{"formula": "Mo–O bond-breaking reaction with two HF in aqueous etching of MoO3, modeled by the MoO2(OH)-OMoO2OH cluster", "case": "3 further explicit waters, etchant at 1 mol/L, its parts already together, a path on which the metal first binds the new group", "xc": "PBE0-D3(BJ)/SMD//B3LYP-D4", "remark": "this method missed its lab check; includes the metal's uptake of water; the metal may hold too few waters; forms with a further bridge, which can be much lower, were left out", "relative Gibbs energy of the pre-reactive complex (25 °C, separated reactants as zero) [kJ/mol]": 20.1, "relative Gibbs energy of TS1 (Mo-F formation, 25 °C, separated reactants taken as zero) [kJ/mol]": 34.3, "relative free energy ΔG of IM1 at 25 °C (bond still intact, new ligand other than water at the metal centre, separated reactants taken as zero) [kJ/mol]": 10.8, "Gibbs free energy change from the isolated reactants to transition state 3 (molybdenum–oxygen bond scission) at 25 °C [kJ/mol]": 26.2}
{"formula": "Si–C scission (cluster: Si(OH)3-CH3, model for: low-k OSG, etchant: aq. OH⁻)", "case": "4 further explicit waters, etchant at 1 mol/L, associative path", "xc": "r²SCAN-D4/SMD//B3LYP-D4", "remark": "this method missed its lab check", "relative Gibbs energy of the pre-reactive complex (25 °C, separated reactants as zero) [kJ/mol]": -13.9, "relative Gibbs energy of TS1 (Si-O formation, 25 °C, separated reactants taken as zero) [kJ/mol]": 48.3, "ΔG(separated reactants → intermediate adduct) at 25 °C [kJ/mol]": 34.1, "G_rel(TS2) at 25 °C (Si–C bond rupture and H transfer, separated reactants = 0) [kJ/mol]": 123.9, "relative Gibbs energy of the post-reaction complex (25 °C, separated reactants as zero) [kJ/mol]": -106.9}
{"formula": "Si-O bond-breaking step in wet etching of SiO2 (modeled by the SiF3-OSiH3 cluster) by liquid water", "case": "no further explicit waters, etchant at 1 mol/L, associative path", "xc": "ωB97M-V/SMD//B3LYP-D4", "remark": "this method missed its lab check", "relative Gibbs energy of the pre-reactive complex (25 °C, separated reactants as zero) [kJ/mol]": 11.7, "relative Gibbs energy of TS1 (Si-O formation, 25 °C, separated reactants taken as zero) [kJ/mol]": 23.0, "free energy of intermediate 1 (adduct) at 25 °C with respect to the separated reactants [kJ/mol]": 19.1, "ΔG(separated reactants → TS2) at 25 °C (H transfer) [kJ/mol]": 112.0, "ΔG(IM2) relative to isolated reactants (adduct, T = 25 °C) [kJ/mol]": 37.0, "Gibbs free energy change from the isolated reactants to transition state 3 (silicon–oxygen bond scission) at 25 °C [kJ/mol]": 39.3}
{"formula": "the aqueous cleavage of the Ge-Ge bond of GeH2(GeH3)-GeH3 (a cluster model of germanium) by F⁻", "case": "1 further explicit water, etchant at 1 mol/L, direct path with no adduct", "xc": "LC-ωPBE-D3(BJ)/SMD//B3LYP-D4", "remark": "this method missed its lab check; with so few waters the separated reactants lie too high, so the etchant seems too reactive", "relative Gibbs energy of the pre-reactive complex (25 °C, separated reactants as zero) [kJ/mol]": 24.7, "G_rel of the intermediate after bond scission and attachment of a new group to the center (25 °C, reference: separated reactants) [kJ/mol]": 124.5, "ΔG‡ of TS2 (Ge–O bond making with H transfer, 25 °C) measured from the separated reactants [kJ/mol]": 138.0, "relative Gibbs energy of the post-reaction complex (25 °C, separated reactants as zero) [kJ/mol]": 56.3}
{"formula": "aqueous Si–Si hydrolysis of the silicon model cluster SiH2(SiH3)–SiH3", "case": "2 further explicit waters, in pure water, direct path with no adduct", "xc": "LC-ωPBE-D3(BJ)/SMD//B3LYP-D4", "remark": "this method missed its lab check", "relative Gibbs energy of the pre-reactive complex (25 °C, separated reactants as zero) [kJ/mol]": 22.8, "ΔG_TS (relative to separated reactants, Si-O formation, Si-Si cleavage, H transfer, T = 25 °C) [kJ/mol]": 163.8, "relative Gibbs energy of the post-reaction complex (25 °C, separated reactants as zero) [kJ/mol]": -33.0}
{"formula": "GeH2(OH)-GeH3 germanium cluster model with its Ge-Ge bond oxidized by H2O2 and NH3 in aqueous solution", "case": "3 further explicit waters, etchant at 1 mol/L, its parts already together, one-step oxidation", "xc": "ωB97M-V/C-PCM//B3LYP-D4", "remark": "this method missed its lab check", "relative Gibbs energy of the pre-reactive complex (25 °C, separated reactants as zero) [kJ/mol]": 29.8, "ΔG‡ relative to separated reactants for 2 Ge-O bonds forming, Ge-Ge bond breaking, O-O bond breaking and H transfer, 25 °C [kJ/mol]": 109.0, "relative Gibbs energy of the post-reaction complex (25 °C, separated reactants as zero) [kJ/mol]": -345.8}
{"formula": "the aqueous cleavage of the Si-C bond of SiF3-C2H5 (a cluster model of a low-k film, as made or after a plasma) by F⁻", "case": "3 further explicit waters, etchant at 1 mol/L, associative path", "xc": "ωB97M-V/SMD//B3LYP-D4", "remark": "this method missed its lab check", "relative Gibbs energy of the pre-reactive complex (25 °C, separated reactants as zero) [kJ/mol]": 35.5, "Gibbs energy of the first transition state relative to the separated reactants (Si-F forms and Si-O forms, 25 °C) [kJ/mol]": 87.0, "ΔG(separated reactants → intermediate adduct) at 25 °C [kJ/mol]": 20.8, "G_rel(TS2) at 25 °C (Si–C bond rupture and H transfer, separated reactants = 0) [kJ/mol]": 122.7, "relative Gibbs energy of the post-reaction complex (25 °C, separated reactants as zero) [kJ/mol]": -109.8}
{"formula": "Zr-N scission by HCl at an oxidized Zr nitride surface (aqueous, cluster model ZrF3-NH2)", "case": "3 further explicit waters, etchant at 1 mol/L, its parts already together, a path on which the metal first binds the new group", "xc": "LC-ωPBE-D3(BJ)/SMD//B3LYP-D4", "remark": "this method missed its lab check; includes the metal's uptake of water; the metal may hold too few waters", "relative Gibbs energy of the pre-reactive complex (25 °C, separated reactants as zero) [kJ/mol]": -164.6, "relative Gibbs energy of TS1 (Zr-Cl formation, 25 °C, separated reactants taken as zero) [kJ/mol]": -132.8, "G(intermediate) − G(separated reactants) at 25 °C (bond intact, new non-aqua ligand on the metal) [kJ/mol]": -165.6, "ΔG(TS2, Zr–N cleavage + H transfer) vs. separated reactants at 25 °C [kJ/mol]": -120.9, "relative Gibbs energy of the post-reaction complex (25 °C, separated reactants as zero) [kJ/mol]": -179.8}
{"formula": "HF-mediated Si–N bond cleavage in the Si(NH2)3-NH2 cluster model of SiN_x in water", "case": "4 further explicit waters, etchant at 1 mol/L, associative path", "xc": "ωB97M-V/C-PCM//B3LYP-D4", "remark": "this method missed its lab check", "relative Gibbs energy of the pre-reactive complex (25 °C, separated reactants as zero) [kJ/mol]": 10.7, "relative Gibbs energy of TS1 (Si-F formation, 25 °C, separated reactants taken as zero) [kJ/mol]": 23.1, "ΔG(separated reactants → intermediate adduct) at 25 °C [kJ/mol]": -34.9, "ΔG of TS2 vs. separated reactants (Si–N cleavage, 25 °C) [kJ/mol]": -16.2, "relative Gibbs energy of the post-reaction complex (25 °C, separated reactants as zero) [kJ/mol]": -85.9}
{"formula": "aqueous cleavage of the Si-O bond of Si(CH3)(OH)2-OSiH3 (a cluster model of a low-k organosilicate) by water (helped by acetic acid)", "case": "3 further explicit waters, etchant at 1 mol/L, associative path", "xc": "LC-ωPBE-D3(BJ)/SMD//B3LYP-D4", "remark": "this method missed its lab check", "relative Gibbs energy of the pre-reactive complex (25 °C, separated reactants as zero) [kJ/mol]": 17.0, "ΔG(separated reactants → intermediate adduct) at 25 °C [kJ/mol]": 71.2, "ΔG_TS2 (Si-O breaking + 2 H transfers, T = 25 °C, relative to the free reactants) [kJ/mol]": 91.0, "relative Gibbs energy of the post-reaction complex (25 °C, separated reactants as zero) [kJ/mol]": 22.2}
{"formula": "cleavage of the Ta–O bond by aqueous OH⁻ in the TaO(OH)2-OTaO(OH)2 cluster model of Ta2O5", "case": "4 further explicit waters, etchant at 1 mol/L, hydrolysis", "xc": "LC-ωPBE-D3(BJ)/SMD//B3LYP-D4", "remark": "this method missed its lab check; includes the metal's uptake of water; the metal may hold too few waters; forms with a further bridge, which can be much lower, were left out", "relative Gibbs energy of the pre-reactive complex (25 °C, separated reactants as zero) [kJ/mol]": -146.7, "Gibbs energy of the activated complex for tantalum–oxygen bond rupture minus that of the isolated reactants at 25 °C [kJ/mol]": -90.4, "relative Gibbs energy of the post-reaction complex (25 °C, separated reactants as zero) [kJ/mol]": -116.8}
{"formula": "aqueous-phase rupture of the Si–O linkage by the HF2⁻ ion in aluminum silicate modeled as the cluster Si(OH)3-OAl(OH)2(H2O)", "case": "3 further explicit waters, etchant at 1 mol/L, associative path", "xc": "LC-ωPBE-D3(BJ)/SMD//B3LYP-D4", "remark": "this method missed its lab check; includes the metal's uptake of water; the metal may hold too few waters; forms with a further bridge, which can be much lower, were left out", "relative Gibbs energy of the pre-reactive complex (25 °C, separated reactants as zero) [kJ/mol]": -22.3, "relative Gibbs energy of TS1 (Si-F formation, 25 °C, separated reactants taken as zero) [kJ/mol]": 26.0, "free energy of intermediate 1 (adduct) at 25 °C with respect to the separated reactants [kJ/mol]": 24.1}